Calculations on the NbOF⁺ + O + 2e⁻ channel in electron ionization of gaseous NbO₂F with CCSD(T)//ωB97X-D3(BJ) (remark: not checked against measurements; some of this molecule's thresholds have a large triples correction) yield an Eth (thermochemical, 0 K) of 14.89 eV. With LAK on r2SCAN geometries, we obtain for an In atom (bonded to 5 O at 2.05 to 2.27 Å) in amorphous In-Ga-Zn oxide (In:Ga:Zn = 2:1:1) (defect-free, quenched sample 1) (remark: such values missed their lab check, which had only other elements; a learned potential made the glass) a ¹¹⁵In quadrupolar coupling constant C_Q of -270 MHz. Calculations on the reaction Ru(tmm)(CO)3 → C7H5O3Ru* + H* (by C-H scission; Ru(tmm)(CO)3 = tricarbonyl(trimethylenemethane)ruthenium) at a full inhibitor layer of HCOOH (bound by HCOOH → CHO2* + ½ H2; 7.6 per nm²), less one molecule per cell, on clean (0001) surface of ruthenium (1.57 nm² cell, gas at 10 Pa) with transition-state theory on optB88-vdW//r2SCAN+rVV10 (remark: not checked against measurements; an unconfirmed saddle; the inhibitors move aside, over an unknown barrier; with estimated vibrations) yield an Arrhenius activation energy of the reaction from the adsorbed state at 250 °C of 1.89 eV, a log k (base 10, k in s⁻¹) for the surface reaction from the adsorbed state at 250 °C of -5.2, a log10(k_rev/s⁻¹) at 250 °C of 11.2 and a log10 of the reactive sticking probability at 250 °C of -15.6. Calculations on the gas-phase reaction SbPhCl2 → SbCl2 + Ph with PBE0-D3(BJ) (remark: not checked against measurements) yield a bond dissociation enthalpy at 298 K of 277.2 kJ mol⁻¹ and a reaction entropy at 298 K and 1 bar of 178 J/(mol K). Calculations on the gas-phase ion-pair formation e⁻ + CoCp(CNMe) → CoCp⁺ + CNMe⁻ (as loosely held pieces) + e⁻ (CNMe: methyl isocyanide) with ωB97M-V//ωB97X-D3(BJ) (remark: not checked against measurements) yield an Eth (thermochemical, 0 K) of 8.81 eV. With rev-vdW-DF2, we obtain for the band of the twist of CH2 bonded to C and N (the lower in wavenumber of 2 such; one mode per cell) at the reacting site after the step Hf(NEtMe)4 → Hf(NEtMe)3* + NEtMe* on bare beta-Si₃N₄ (0001) (1.5 nm² cell) (remark: such values missed their lab check in r2SCAN+rVV10; the product may have lower forms) a harmonic vibrational frequency of 1222 1/cm. With PBE0-D3(BJ)//ωB97X-D3(BJ), we obtain for the ICl⁺ + Cl + 2e⁻ channel in electron ionization of gaseous ICl₂ (remark: not checked against measurements) an Eth (thermochemical, 0 K) of 10.99 eV. With HSE06 on r2SCAN geometries, we obtain for an In atom (bonded to 6 O; 2.75 Å from the defect) at interstitial H (charge +1; as a hydroxyl; nearest metals Zn at 2.6 Å, Ga at 2.6 Å, Zn at 2.7 Å, In at 2.8 Å and In at 3.2 Å) in InGaZnO₄ (amorphous, quench rate = 3 K/ps) (remark: such values missed their lab check, which had only other elements; a learned potential made the glass; includes a lasting rearrangement of the glass) a ¹¹⁵In quadrupolar coupling constant C_Q of 221 MHz. With HSE06 on r2SCAN geometries, we obtain for an O atom (neighbours Zn at 2.06 Å (which has 5 O), In at 2.12 Å (4 O), In at 2.19 Å (5 O), In at 2.26 Å (6 O); 2.67 Å from the defect) at an O vacancy (charge +1; the missing O was bonded to 3 In; nearest metals In at 2.1 Å, In at 2.2 Å, In at 2.3 Å, Ga at 3.0 Å and Ga at 3.4 Å) in amorphous In-Ga-Zn oxide (In:Ga:Zn = 3:2:1) (remark: a learned potential made the glass; it may ionize in a larger cell; this form is never the stable one in HSE06) a s contribution to the local spin moment in the PAW sphere of 0.006 electrons and an on-site p spin magnetisation within the PAW radius of 0.058 electrons. With ωB97M-V/SMD//B3LYP-D4, we obtain for the aqueous cleavage of the Sn-O bond of Sn(OH)3-OSi(OH)3 (a cluster model of a silicate of Sn) by acid hydrolysis with H3O⁺ (3 further explicit waters, etchant at 1 mol/L, hydrolysis) (remark: this method missed its lab check; the change with temperature is unreliable; the metal has fewer neighbors than in many solids, so may react far more easily than its film; the metal may hold too few waters; ωB97M-V's barriers on metals are below measured ones; forms with a further bridge, which can be much lower, were left out) an effective activation Gibbs energy at 80 °C (maximum rise above the lowest preceding minimum, reactants included) of 45.8 kJ mol⁻¹, a log10(k_Eyring/s⁻¹) per bond at 80 °C with 1 mol/L etchant of 6.1, an effective activation Gibbs energy at 160 °C (maximum rise above the lowest preceding minimum, reactants included) of 47.1 kJ mol⁻¹ and a log10(k_Eyring/s⁻¹) per bond at 160 °C with 1 mol/L etchant of 7.3. Calculations on a Ga atom (neighbours O at 1.77, 1.82, 1.87 and 1.88 Å; nearest metal Ga at 2.80 Å; 5.43 Å from the defect) at an O vacancy holding one H (charge 0; as H on metal; the missing O was bonded to 3 Ga; nearest metals Ga at 1.7 Å, Ga at 1.8 Å, Ga at 2.4 Å, Ga at 3.0 Å and Ga at 3.2 Å) in amorphous Ga2O3 with HSE06 on r2SCAN geometries (remark: a learned potential made the glass; this form is never the stable one in HSE06) yield a s contribution to the local spin moment in the PAW sphere of 0.001 electrons, an on-site p spin magnetisation within the PAW radius of 0.002 electrons and a d component of the site-projected spin magnetisation (PAW sphere) of 0.001 electrons. Calculations on the reaction AsH3 → AsH2* + H* on buckled-dimer p(2×2) phase of the clean Si₀.₅Ge₀.₅ (100) face (1.22 nm² cell) with r2SCAN+rVV10 (remark: this method missed its lab check on barriers; a lower path may exist; one random arrangement of the alloy) yield an energy barrier with respect to the adsorbed state of 0.31 eV and a saddle-point energy relative to the isolated reactants of -0.67 eV. Calculations on the insertion reaction HfF₄ + SiCl₂ → Hf(SiCl₂F)F₃ in the gas phase with CCSD(T)//ωB97X-D3(BJ) (remark: the same calculation in ωB97M-V missed its lab check on transition metals' reaction enthalpies) yield a ΔrH(298 K) of -57.8 kJ mol⁻¹. Calculations on ZrO₂ in the tetragonal P42/nmc structure with Ga replacing 6.25% of the cations and F replacing 3.12% of the anions (stress-free, one quasi-random Zr30Ga2O62F2 cell) with r2SCAN+rVV10 (remark: not checked against measurements) yield an isotropic aggregate bulk modulus, (KV + KR)/2 of 158 GPa and a Hill-averaged shear modulus of 62 GPa. Calculations on the aqueous-phase ligand substitution [HfCl₃(H₂O)₅]⁺ + Cl⁻ → [HfCl₄(H₂O)₂] + 3 H₂O with ωB97M-V/C-PCM//B3LYP-D4 with no outer waters (remark: the same calculation in ωB97M-V/SMD missed its lab check) yield a binding constant expressed as log10 K at 25 °C of 8.8. With HSE06 on r2SCAN+rVV10 geometries, we obtain for bilayer H-MoTe₂ at 0° twist with the stacking sequence AbA BcB (at -4% biaxial strain, sites lettered from the bottom, anions in capitals) (remark: not checked against measurements) a valence band maximum relative to the vacuum above (at M) of -5.015 eV, a VBM weight on layer 1 from the bottom of 36 %, a VBM weight on layer 2 from the bottom of 64 %, a vacuum-aligned CBM at fractional position 0.58 along Γ→K (top-side vacuum reference) of -3.728 eV, a projected weight of the lowest-energy conduction band state on layer 1 from the bottom of 56 % and a projected weight of the lowest-energy conduction band state on layer 2 from the bottom of 44 %. With DFT-PBEsol, we obtain for wurtzite Al₀.₆₇Sc₀.₃₃N with Zn on 6.25% of the cation sites and compensating vacancies on 2.08% of the N sites (stress-free, one quasi-random Al29Sc16Zn3N47 cell, uniform polarization reversal through the layered hexagonal structure) (remark: the same calculation in r2SCAN+rVV10 missed its lab check; real films switch at far lower fields) a homogeneous-switching coercive field from the path's steepest slope, forward of 9.2 MV/cm and a backward intrinsic coercive field (maximum-slope estimate from the switching path) of 7.8 MV/cm. Calculations on monoclinic (P21/c) ZrO2 with Y on 6.25% of the cation sites, compensating vacancies on 1.56% of the O sites and uncompensated vacancies on 1.56% of the O sites (stress-free, one quasi-random Zr30Y2O62 cell) with DFT-r2SCAN (remark: not checked against measurements) yield a calculated Eg (counting any defect levels) of 1.76 eV. With RPBE, we obtain for Mo at the Σ5 (210)[001] symmetric tilt grain boundary in fcc Cu (one solute atom per 0.86 nm²) (remark: only its sign in r2SCAN was checked against measurements) a Rice-Wang change in work of separation per solute atom, solute left in its as-cleaved position (negative if embrittling) of 1.07 eV. With HSE06 ΔSCF on r2SCAN+rVV10 geometries, we obtain for an S atom (in C2H5S; bonded to C, and to 2 In of the surface) of the adsorbed product of the step OH* + EtSH → SEt* + H2O on In₂O₃(111) (bixbyite, hydroxylated, bridging OH: 3.4 nm⁻²) (coverage 0.56 per nm²) (remark: not checked against measurements; the product may have lower forms) a S 2p3/2 core-level shift relative to S bonded to H and C in gas-phase ethanethiol of -3.05 eV. With r2SCAN+rVV10, we obtain for the reaction Si-H* + GaMe3 → Si-GaMe2* + CH4 (ligand exchange on a hydrogen-ended surface) on Si(100)-2×1 with both atoms of every dimer capped by a single H (1.18 nm² cell) a d(H–C) at the TS (bond formed) of 1.57 Å, a d(Ga–Si) at the TS (bond formed) of 2.69 Å, a TS bond length of the Si–H bond that is cleaved of 1.86 Å, a TS bond length of the Ga–C bond that is cleaved of 2.17 Å and a lower bound on the imaginary frequency of the transition state of 1141 1/cm. With RPBE-D3//r2SCAN+rVV10, we obtain for 3-hexyne adsorbed on amorphous SiO2 with 4.1 Si-CH3 per nm² (coverage 0.69 per nm², reacted: C7H13 (with CH3 from the surface, on Si)) (remark: not checked against measurements; one small patch, and a learned potential made the glass; other products may be lower) an energy of reactive adsorption from the gas phase, negative for exothermic adsorption of -1.48 eV. With r2SCAN+rVV10, we obtain for one Ta atom on free-standing monolayer h-BN with a four-atom hole (one B and its three neighbours) (where it lands) a net atomic charge of Ta from Bader analysis of 1.04 e, a Hirshfeld spin population of Ta, N↑ − N↓ of 1.06 μ_B, a total magnetic moment of 1 μ_B and a shortest Ta–B interatomic distance of 2.38 Å. Calculations on the gas-phase ion-pair formation e⁻ + ZrHF → ZrH⁺ + F⁻ + e⁻ with r2SCAN-D4//ωB97X-D3(BJ) (remark: not checked against measurements) yield an Eth (thermochemical, 0 K) of 10.20 eV.